DFT results

With DD-PBE0 on HSE06 geometries, we obtain for gallium at the hafnium position in HfZrO<sub>4</sub> (hafnium zirconium oxide) [Pc] (polar orthorhombic phase, Hf and Zr in alternate (001) planes, charge +1, spin 1, about C1 symmetry, nucleus: Ga with 5 O at 1.90 to 2.04 Å, part of the defect, 2.01 Å from the atom with the most spin) (remark: a lower, rearranged state exists; the isotropic part lacks core polarization) an isotropic ⁶⁹Ga hyperfine coupling a of -48.3 MHz and an axial ⁶⁹Ga hyperfine coupling b (A∥ = a + 2b) of -0.62 MHz.

Calculations on the gas-phase reaction YCl2(NMe2) → YCl2 + NMe2 with PBE0-D3(BJ) yield a Y-N distance to the leaving ligand in the reactant of 2.090 Å, a total Wiberg-Mayer bond order to the leaving ligand of 1.02, a relaxed force constant of the bond that breaks of 270 N/m, a Bader charge on the leaving ligand in the reactant of -0.61 e and an electronic dissociation energy to unrelaxed fragments of 369 kJ/mol.